With LDA, we obtain for AlGe2TaO6 (space group Fm-3m, #225) a mean electron mass of 0.27 electron masses.

With r2SCAN, we obtain for Ba2PbTiO6 (space group Pmm2, #25) (-3.6% uniaxial strain along [100], other dimensions held) a mean electron mass of 0.28 electron masses.

Calculations on In8GeSiO16 (space group P-1, #2) (at 2 GPa) with PBEsol yield a mean electron mass of 0.21 electron masses.

Calculations on Sr2PbTiO6 (space group I4/m) with PBEsol yield a mean electron mass of 0.39 electron masses.